Crystal, Symmetry, System, Theory, Remark, Result
B2NP, "P-6m2, No. 187", -, GFN1-xTB (tight binding), doubtful: it relaxed to a cell whose proportions differ from the given one's by over 8%, shear modulus (Hill average) 18.17 GPa; Young's modulus (Hill average) 51.60 GPa; elastic constant C11 402.7 GPa; elastic constant C12 392.1 GPa; elastic constant C13 12.03 GPa; elastic constant C33 30.93 GPa
KNaCl2, "P-3m1, No. 164", "(0001) biaxial strain, ε∥ = +1.5%, ε⊥ = 0", PBE, without LO-TO splitting, top optical phonon 191 cm-1
BePbAs2, R3m, -1.2% uniaxial strain along [11-20], PBE, -, lattice constant c 20.33 Å; density 6.342 g/cm³; mean distance to the nearest neighbour 2.425 Å; shortest distance from Be to its first shell of neighbours 2.315 Å; longest distance from Be to its first shell of neighbours 2.369 Å; mean transverse strain 0.272 %
LuNbMo4, "F-43m, No. 216", -, PET-OMat-S (machine-learned potential), -, volume 18.2 Å³/atom
WMo3O8, "P2/m, No. 10", -, r2SCAN, -, density of states within about 0.4 eV of the Fermi level 0.363 states/eV per atom
monoclinic MnSb2S4, "C2/m, No. 12", "(001) biaxial strain, ε = -0.75%", HSEsol, -, net moment 0.71 μB/atom
SiGe, "Pmm2, No. 25", -, PBEsol, -, shear modulus (Hill average) 55.55 GPa; Young's modulus (Hill average) 135.9 GPa; Poisson's ratio (Hill average) 0.223; Vickers hardness (empirical estimate) 8.388 GPa; longitudinal speed of sound in a polycrystal 6.323 km/s
NbW2MoS8, "P3m1, No. 156", -, r2SCAN+rVV10, doubtful: it includes the strain energy of another functional's geometry, energy of formation -1.05 eV/atom